Simulation summary

With optB88-vdW//rev-vdW-DF2, we obtain for AlCl3* dissociation into AlCl2* and Cl* on Al-terminated Al3Ti(110) with 6.4 preadsorbed I atoms per nm² (supercell area of 1.4 nm²) (remark: the same calculation in rev-vdW-DF2 missed its lab check on clean surfaces' barriers; the layer has a lower arrangement that the search missed; the saddle has no imaginary mode on a rigid slab; getting through the layer probably has a higher barrier; the saddle is mainly another motion than the bond's breaking; it binds differently on the clean surface) an energy of the transition state less that on the clean surface, both relative to the gas of 2.50 eV.
With RPBE//rev-vdW-DF2, we obtain for the reaction Pt(CH3)2(CO)2* → Pt(CH2)(CH3)(CO)2* + H* on Si-terminated PtSi(011) (axes b < a < c) precovered with 5.7 I per nm² (supercell area of 1.58 nm²) (remark: the surface itself rearranges; it binds differently on the clean surface) an energy of the transition state less that on the clean surface, both relative to the gas of 3.32 eV.
Calculations on the reaction Ru(CH3C(CH)CHC(CH2)CH3)* → Ru* + CH3C(CH)CHC(CH2)CH3* on Ru(10-15) precovered with 13.3 O per nm² (supercell area of 1.35 nm²) with optB88-vdW//rev-vdW-DF2 (remark: the same calculation in rev-vdW-DF2 missed its lab check on clean surfaces' barriers; the layer rearranges into a higher form than its reference, and a lower one may exist; the search may have missed a lower arrangement of the layer; the clean surface was searched harder than the layer; it binds differently on the clean surface) yield an energy of the transition state less that on the clean surface, both relative to the gas of 6.14 eV.
Calculations on the reaction Ni(iPr-amd)2* → Ni(CH3CH(CH3)NC(CH2)NCH(CH3)CH3)(iPr-amd)* + H* on Ni/Si-terminated NiSi(111) precovered with 3.9 CH3 per nm² (1.54 nm² cell, iPr-amd: N,N'-diisopropylacetamidinate) with RPBE//rev-vdW-DF2 (remark: the surface itself rearranges; the layer rearranges into a higher form than its reference, and a lower one may exist; the clean surface was searched harder than the layer; it binds differently on the clean surface) yield an energy of the transition state less that on the clean surface, both relative to the gas of 3.78 eV.
With rev-vdW-DF2, we obtain for the reaction AlH(CH3)2* → Al(CH3)2* + H* on Al-terminated γ-TiAl(110) precovered with 7.3 Br per nm² (1.37 nm² cell) (remark: this method missed its lab check on clean surfaces' barriers; the layer has a lower arrangement that the search missed; the barrier may be too high, as the path starts above the reactants' lowest state; the saddle has no imaginary mode on a rigid slab; the surface itself rearranges; may include a further rebuilding of the surface; it binds differently on the clean surface) an energy of the transition state less that on the clean surface, both relative to the gas of 0.93 eV.
Calculations on the reaction Si2H6* → 2 SiH3* on Co/Si-terminated CoSi(100) precovered with 0.6 iPr-dad per nm² (1.56 nm² cell, iPr-dad: 1,4-diisopropyl-1,4-diazabutadiene) with RPBE//rev-vdW-DF2 (remark: the clean surface's value is doubtful; the clean surface's cell may differ in width) yield an energy of the transition state less that on the clean surface, both relative to the gas of 0.03 eV.
Calculations on the reaction Al(CH3CH(CH2)CH3)3* → Al(CH3CH(CH2)CH3)2* + CH3CH(CH2)CH3* on Al-terminated RuAl(100) precovered with 1.9 (EtCp) per nm² (supercell area of 1.61 nm²) with r2SCAN+rVV10//rev-vdW-DF2 (remark: the same calculation in rev-vdW-DF2 missed its lab check on clean surfaces' barriers; counts from the reactant's rearranged layer; the top may be too high, as its layer is in a higher form than the reactant's; the search may have missed a lower arrangement of the layer; the clean surface was searched harder than the layer; it binds differently on the clean surface) yield an energy of the transition state less that on the clean surface, both relative to the gas of 0.95 eV.
Calculations on the reaction CH3CH(CH3)OH* → CH3CH(CH3)O* + H* on Mo(110) precovered with 1.7 PhEt per nm² (1.75 nm² cell, PhEt: ethylbenzene) with rev-vdW-DF2 (remark: this method missed its lab check on clean surfaces' barriers; the search may have missed a lower arrangement of the layer; the clean surface's cell may differ in width) yield an energy of the transition state less that on the clean surface, both relative to the gas of 0.18 eV.
Calculations on dissociation of adsorbed SiH2I2 into SiHI2* and H* on Si-terminated MoSi2(112) (tetragonal phase) bearing 1.8 C6H6 per nm² (supercell area of 1.65 nm²) with RPBE//rev-vdW-DF2 (remark: the clean surface was searched harder than the layer; the clean surface's cell may differ in width) yield an energy of the transition state less that on the clean surface, both relative to the gas of 0.31 eV.
With optB88-vdW//rev-vdW-DF2, we obtain for the reaction Ni(dmap)2* → Ni(dmap)* + dmap* on Al/Ni-terminated NiAl(110) precovered with 4.9 C2H5 per nm² (1.64 nm² cell, dmap: 1-dimethylamino-2-propoxide) (remark: the same calculation in rev-vdW-DF2 missed its lab check on clean surfaces' barriers; the layer rearranges into a higher form than its reference, and a lower one may exist; the clean surface was searched harder than the layer; the saddle is mainly another motion than the bond's breaking; it binds differently on the clean surface; DFT didn't follow the whole path; the clean surface's value is doubtful) an energy of the transition state less that on the clean surface, both relative to the gas of 1.33 eV.
With optB88-vdW//rev-vdW-DF2, we obtain for the reaction Ti(CH3)2Cp2* → Ti(cyclo[CCHCHCHCH])(CH3)2(Cp)* + H* on Si-terminated C54-TiSi2(111) precovered with 8.8 Cl per nm² (supercell area of 1.82 nm²) (remark: the same calculation in rev-vdW-DF2 missed its lab check on clean surfaces' barriers; the barrier may be far too high, as the path may not begin at the reactant's lowest pose; the surface itself rearranges; counts from the reactant's rearranged layer; the top may be too high, as its layer is in a higher form than the reactant's; may include a further rebuilding of the surface; it binds differently on the clean surface) an energy of the transition state less that on the clean surface, both relative to the gas of 1.56 eV.
Calculations on N(CH3)2* dissociation into CH3NCH2* and H* on Si-terminated NbSi2(10-12) with 5.9 preadsorbed N atoms per nm² (supercell area of 1.53 nm²) with RPBE//rev-vdW-DF2 (remark: the layer has a lower arrangement that the search missed; the surface itself rearranges; the barrier may be too low, as DFT didn't follow the whole path) yield an energy of the transition state less that on the clean surface, both relative to the gas of -0.28 eV.
Calculations on Al(CH3)2Cl_ads → Al(CH3)Cl_ads + CH3_ads on CuAl2(001) (θ phase, Al termination, 6.8 preadsorbed I/nm²) (supercell area of 1.46 nm²) with optB88-vdW//rev-vdW-DF2 (remark: the same calculation in rev-vdW-DF2 missed its lab check on clean surfaces' barriers; the saddle has no imaginary mode on a rigid slab; the surface itself rearranges; the layer rearranges into a higher form than its reference, and a lower one may exist; it binds differently on the clean surface) yield an energy of the transition state less that on the clean surface, both relative to the gas of 1.65 eV.
Calculations on the reaction Rh(C2H4)2(acac)* → Rh(C2H4)2* + acac* on Rh(111) precovered with 5.1 C2H5 per nm² (1.57 nm² cell, acac: acetylacetonate) with r2SCAN+rVV10//rev-vdW-DF2 (remark: the same calculation in rev-vdW-DF2 missed its lab check on clean surfaces' barriers; DFT didn't follow the whole path; the slab's lower magnetic state isn't used; it binds differently on the clean surface) yield an energy of the transition state less that on the clean surface, both relative to the gas of 4.32 eV.
With RPBE//rev-vdW-DF2, we obtain for the decomposition of Co(CO)3(NO)* to Co(CO)3* + NO* on the (110) face of CoAl terminated by both aluminum and cobalt and carrying 14.3 Al adatoms per square nanometer (supercell area of 0.91 nm²) (remark: the surface itself rearranges; only an estimate, as no saddle converged; the clean surface's value is doubtful) an energy of the transition state less that on the clean surface, both relative to the gas of 0.04 eV.
Calculations on the reaction Al(N(CH3)2)3* → Al(N(CH3)2)2* + N(CH3)2* on Al/Sc-terminated Al3Sc(111) precovered with 3.4 N(CH3)2 per nm² (supercell area of 2.03 nm²) with optB88-vdW//rev-vdW-DF2 (remark: the same calculation in rev-vdW-DF2 missed its lab check on clean surfaces' barriers; the layer rearranges into a higher form than its reference, and a lower one may exist; it binds differently on the clean surface) yield an energy of the transition state less that on the clean surface, both relative to the gas of 1.36 eV.
Calculations on the reaction WCl5* → WCl4* + Cl* on Si-terminated tetragonal WSi2(112) precovered with 5.6 I per nm² (1.24 nm² cell) with rev-vdW-DF2 (remark: this method missed its lab check on clean surfaces' barriers; the layer has a lower arrangement that the search missed; the surface itself rearranges; the layer rearranges into a higher form than its reference, and a lower one may exist; may include a further rebuilding of the surface; it binds differently on the clean surface) yield an energy of the transition state less that on the clean surface, both relative to the gas of 2.50 eV.
Calculations on the reaction SiH2I2* → SiHI2* + H* on Si-terminated Mo3Si(110) precovered with 17.0 O per nm² (1.35 nm² cell) with rev-vdW-DF2 (remark: this method missed its lab check on clean surfaces' barriers; the layer has a lower arrangement that the search missed; the barrier may be too high, as the path starts above the reactants' lowest state; the saddle has no imaginary mode on a rigid slab; the surface itself rearranges; counts from the reactant's rearranged layer; the top may be too high, as its layer is in a higher form than the reactant's; the search may have missed a lower arrangement of the layer; may include a further rebuilding of the surface; the saddle is mainly another motion than the bond's breaking; it binds differently on the clean surface) yield an energy of the transition state less that on the clean surface, both relative to the gas of 1.83 eV.
Calculations on dissociation of adsorbed O2 into 2 adsorbed O on Ir(111) precovered with 2.5 N,N'-dimethylacetamidinate per nm² (1.61 nm² cell, Me-amd: N,N'-dimethylacetamidinate) with optB88-vdW//rev-vdW-DF2 (remark: the same calculation in rev-vdW-DF2 missed its lab check on clean surfaces' barriers; the clean surface's cell may differ in width) yield an energy of the transition state less that on the clean surface, both relative to the gas of -0.43 eV.
Calculations on the reaction SiH2I2* → SiH2I* + I* on Si-terminated CoSi2(111) precovered with 0.7 iPr-dad per nm² (1.49 nm² cell, iPr-dad: 1,4-diisopropyl-1,4-diazabutadiene) with r2SCAN+rVV10//rev-vdW-DF2 (remark: the same calculation in rev-vdW-DF2 missed its lab check on clean surfaces' barriers; DFT didn't follow the whole path; the clean surface's cell may differ in width) yield an energy of the transition state less that on the clean surface, both relative to the gas of 0.36 eV.
With optB88-vdW//rev-vdW-DF2, we obtain for the reaction Ni(CH2CHCH2)(Cp)* → Ni(cyclo[CCHCHCHCH])(CH2CHCH2)* + H* on Ni-terminated δ-Ni2Si(100) (axes b < a < c) precovered with 7.6 H per nm² (supercell area of 1.05 nm²) (remark: the same calculation in rev-vdW-DF2 missed its lab check on clean surfaces' barriers; the layer rearranges into a higher form than its reference, and a lower one may exist; DFT didn't follow the whole path; it binds differently on the clean surface) an energy of the transition state less that on the clean surface, both relative to the gas of 1.13 eV.
Calculations on the dissociation of adsorbed AlCl3 into adsorbed AlCl2 and Cl on Al/Ir-terminated IrAl(110) at a preadsorbed Ir coverage of 15.6 nm⁻² (supercell area of 1.02 nm²) with r2SCAN+rVV10//rev-vdW-DF2 (remark: the same calculation in rev-vdW-DF2 missed its lab check on clean surfaces' barriers; the clean surface's value is doubtful) yield an energy of the transition state less that on the clean surface, both relative to the gas of -0.14 eV.